DFT results

Al (Fm-3m), coherent twin boundary on (111)
functional: r²SCAN
remark: not checked against measurements
planar fault energy: 64.0 mJ/m²
unrelaxed fault energy: 66.2 mJ/m²

amorphous In-Zn oxide (In:Zn = 2:1), In atom (bonded to 6 O at 2.13 to 2.36 Å), defect-free, quenched sample 2
functional: LAK on r2SCAN geometries
remark: such values missed their lab check, which had only other elements; a learned potential made the glass
¹¹⁵In nuclear quadrupole coupling constant (C_Q): -207 MHz

CaSi2 (R-3m), 0.2 at.% excess Ca
functional: r2SCAN + dilute-defect thermodynamics
remark: this method missed its lab check on diffusion in compounds; a lower path may exist
c-axis effective activation energy for diffusion mediated by Ca vacancies at 300 °C, E_f + Em: 7.89 eV
c-axis effective activation energy for diffusion mediated by Si vacancies at 300 °C, E_f + Em: 5.46 eV
effective diffusion activation energy parallel to c at 300 °C, divacancy mechanism, including formation and migration terms: 5.95 eV
apparent activation energy for diffusion parallel to c by the Ca interstitial mechanism at 300 °C, formation and migration energies combined: 5.53 eV

interstitial H near the interface of Al2O3 on As-terminated In0.5Ga0.5As(001), 9.2 Å into the In0.5Ga0.5As from interface 1, the upper As-terminated (001) face of In0.5Ga0.5As against Al2O3, bonded to 1 As + 1 In at charge +1, bonded to 1 Ga at charge -1
functional: HSE06
remark: one site in one model; this method missed its lab check
isotropic As-75 hyperfine coupling constant of the atom with the largest spin density, charge state 0: 392.4 MHz

orthorhombic scandium monosilicide (Cmcm), Si_Sc-V_Sc pair
functional: PBEsol + transition-state theory with r2SCAN vibrations
remark: the same calculation in r2SCAN missed its lab check on diffusion in compounds; its lowest form is 2 × Sc vacancy plus Si interstitial; a lower path may exist
log₁₀ of the defect's own diffusivity parallel to c (cm²/s, not multiplied by defect concentration) at 300 °C: -18.1

Si0.5Ge0.5(100)-(2×1), with one H on each dimer atom, C atom (in C5H9N2, which has no bond to the surface; bonded to H and 2 N) of reacted 1,3-dimethylimidazol-2-ylidene (turned into C5H9N2 (with H from the slab, with no bond to the surface)), coverage 0.82 per nm²
functional: r2SCAN on r2SCAN+rVV10 geometries
remark: one random arrangement of the alloy; other products may be lower; a charge-transfer final state, so the main line may lie higher
Bader charge of C with the core hole (hole charge included): -0.32 e
increase in the adsorbate's Bader electron population with the core hole (an overestimate of the charge transfer): 0.57

amorphous InGaZnO_x (In/Ga/Zn molar ratio 1/1/4), O vacancy (charge +1; the missing O was bonded to 1 Ga and 2 Zn; nearest metals Zn at 1.8 Å, Ga at 1.9 Å, Zn at 2.3 Å, Zn at 3.5 Å and Zn at 3.6 Å)
functional: HSE06 on r2SCAN geometries
remark: not checked against measurements; a learned potential made the glass; this form is never the stable one in HSE06
second-moment width √M2 of the full In, Ga and H ESR hyperfine envelope: 40.5 mT
rms width of the whole ESR spectrum from In, Ga and H hyperfine coupling with the dominant nucleus omitted: 6.6 mT
effective fraction of the ~160-atom cell over which the spin is delocalised (participation ratio): 0.046

Si4O5N2 in non-crystalline form, one HCl molecule, diffusion bottleneck of a single cell, in an Si7N3O4 ring, centered 2.23 Å from the closest atom of the guest-free glass, closest contact d(H–O) = 1.62 Å
functional: PBE0-D3(BJ) on r2SCAN+rVV10 geometries
remark: not checked against measurements; a learned potential made the glass; for the intact gas, which may also react with the glass; the top is approximate, as no saddle converged
activation energy for permeation, from the gas phase to the top of the easiest path through the glass: 1.24 eV
energy barrier for diffusion along the easiest path through the glass (highest point minus lowest-energy site): 1.45 eV

a free-standing (110) film of 6 cation layers cut from tetragonal (P42/nmc) ZrO2, indexed on a 3.6 × 3.6 × 5.2 Å cell, with 2 × (O replaced by 2 F) on each face per 26 Å² cell
functional: r2SCAN+rVV10
remark: the same calculation in HSE06 missed its lab check; it may have no barrier to the lower form; only metastable; the k-mesh can miss a band edge
IE from the bulk valence band edge (higher-E_vac face): 8.30 eV
ionisation potential from the bulk valence band maximum at the lower-vacuum-level face: 8.18 eV

gas-phase electron-impact dissociative ionization Mo(C2H4)(CO)3 + e⁻ → CO⁺ + Mo(C2H4)(CO)2 + 2e⁻
functional: B2GP-PLYP-D3(BJ)//ωB97X-D3(BJ)
remark: not checked against measurements
Eth (thermochemical, 0 K): 16.04 eV

pristine (0001) facet of α-phase Al2O3, C atom (in C2H5Al; bonded to 3 H and C) of reacted AlEt3 (split into C2H5Al (on O) and 2 × C2H5 (on Al)), adsorbate coverage of 0.73 per nm²
functional: PBEsol ΔSCF on r2SCAN+rVV10 geometries
remark: not checked against measurements; other products may be lower
C 1s chemical shift ΔEb against C with 3 H and one C as neighbours in a free triethylaluminium (TEAl) molecule: -1.42 eV

reaction of the HF2⁻ anion with Ge(GeH3)2(OH)–SiH3 (model compound for SiGe) that cleaves the Ge–Si linkage in water, 3 additional explicit water molecules, 1 M etchant, direct pathway without adduct formation
functional: r2SCAN-D4/SMD//B3LYP-D4
remark: this method missed its lab check; ωB97M-V's barriers for Ge and SiGe are far above those from measured etch rates
Δ‡G at 25 °C (greatest increase from the reactants or any preceding local minimum): 140.7 kJ/mol
log10 of the per-bond transition state theory rate in s⁻¹ at 25 °C in 1 M etchant: -11.9

the gas-phase dissociative ionization e⁻ + Mo(cod)(CO) → Mo(CO) + cod⁺ + 2 e⁻, cod: 1,5-cyclooctadiene
functional: ωB97M-V//ωB97X-D3(BJ)
remark: not checked against measurements; the double hybrid and the other functionals disagree
Eth (thermochemical, 0 K): 11.21 eV

low-density amorphous structure of InGaZnO4 at 4.75 grams per cubic centimetre, O atom (neighbours Ga at 1.86 Å (which has 4 O), Ga at 1.88 Å (3 O), In at 2.15 Å (5 O); 2.36 Å from the defect) at an O vacancy (charge +1; the missing O was bonded to 2 In and 1 Ga; nearest metals Ga at 1.7 Å, In at 2.3 Å, In at 2.3 Å, Ga at 3.3 Å and Zn at 3.3 Å)
functional: LAK on r2SCAN geometries
remark: not checked against measurements; a learned potential made the glass; this form is never the stable one in HSE06
oxygen-17 isotropic hyperfine coupling (HFC): -123 MHz
principal ¹⁷O hyperfine coupling constant of smallest magnitude: -116 MHz
¹⁷O hyperfine principal value (intermediate in magnitude): -116 MHz
¹⁷O hyperfine coupling Azz (largest-magnitude principal value): -136 MHz

the gas-phase ion-pair formation e⁻ + BO2 → BO⁻ + O⁺ + e⁻
functional: PBE0-D3(BJ)//ωB97X-D3(BJ)
remark: not checked against measurements
Eth (thermochemical, 0 K): 17.08 eV

C2H2* → 2 CH* on Pt(111)
functional: optB88-vdW//rev-vdW-DF2
remark: the same calculation in rev-vdW-DF2 missed its lab check; no saddle, as the path falls straight to the products
energy barrier of the proposed pathway from the adsorbed reactant: 0.97 eV
E_max(proposed path) − E(gas-phase reactant): -1.57 eV

freestanding anatase (I41/amd) TiO2 (001) slab with 6 cation layers, 2×2 cell, with 3 × (O replaced by 2 F) on each face per 57 Å² cell
functional: r2SCAN+rVV10
remark: not checked against measurements; the k-mesh can miss a band edge
energy from the valence band maximum to the vacuum level (average of both surfaces): 8.99 eV
mean of the top- and bottom-surface EAs: 6.41 eV
calculated VBM–CBM gap (counting any surface states): 2.6 eV

AlN(10-10), with one NH2 on each top Al and one H on each top N, band of the skeletal bend at CH2 bonded to C and N (mixed with the antisymmetric Hf-N stretch of N bonded to two C and Hf; skeletal bend at N bonded to two C and Hf; one mode per cell) at the reacting site after the step N-H* + Hf(NEtMe)4 → N-Hf(NEtMe)3* + HNEtMe, 0.9 nm² cell
functional: GGA-PBEsol
remark: not checked against measurements; the product may have lower forms; rough, from few k-points
infrared intensity per cell, sum of the two in-plane polarizations: 30 km/mol

SiI3N(C(CH3)(NCH(CH3)2))(CH(CH3)2)* → SiI2N(C(CH3)(NCH(CH3)2))(CH(CH3)2)* + I* on the Ni-terminated δ-Ni2Si(100) surface (axes b < a < c)
functional: RPBE//rev-vdW-DF2
remark: a lower, chelated state may have been missed; further bonds break past the saddle; the reactant is unbound in this method, so this means little
activation energy from the adsorbed reactant: 0.12 eV

ZnO (space group P63mc) doped with 2.6×10²¹ cm⁻³ H (6.25% of the O sublattice), ordered neutral dopants, r2SCAN lattice parameters of the pristine host, site symmetry 3m, spin-orbit coupling neglected
functional: TASK on r2SCAN geometries
remark: the same calculation in HSE06 missed its lab check; another form is close in energy, and other methods may prefer it
calculated change in Eg on adding as many electrons to the undoped host in jellium: -0.145 eV
optical gap widening in a charged cell of the undoped host with as many extra electrons and a uniform positive background: 1.833 eV
electron optical effective mass (undoped host, same electron concentration, jellium background): 0.556 m₀
bare plasma frequency ωp of the dopant-free host with equally many electrons in jellium: 2.56 eV

hexagonal lanthanum oxide (P-3m1), substitutional Gd on the La site (GdLa)
functional: DD-RSH-CAM
shortest Gd–O bond length, q = +2: 2.23 angstrom
off-center displacement of Gd (charge state +2): 0.31 angstrom
shortest Gd–O bond length, q = 0: 2.29 angstrom
off-center displacement of Gd (charge state 0): 0.06 angstrom
shortest Gd–O bond length, q = -1: 2.26 angstrom
off-center displacement of Gd (charge state -1): 0.07 angstrom

P in place of one Si atom 4.5 Å below the Si-terminated hexagonal MoSi2(10-11) surface
functional: r2SCAN+rVV10 on rescaled rev-vdW-DF2 geometries
remark: the same calculation in rev-vdW-DF2 missed its lab check on pure metals
reaction energy of P-for-Si substitution by PH3 gas, with 3/2 H2(g) and solid Si as by-products: 0.14 eV

structurally amorphous Cu65O35, quenched from the melt
functional: r2SCAN on PBEsol geometries
remark: a learned potential made the glass
approximate relative weight of Cu states in the projected DOS at EF: 79 %
approximate relative weight of O states in the projected DOS at EF: 21 %

bare Cu(111), trichloro(cyclopentadienyl)hafnium adsorbed, 0.88 nm² cell
functional: RPBE//r2SCAN+rVV10
remark: not checked against measurements
adsorption energy for molecular (undissociated) adsorption, negative if favourable: 1.16 eV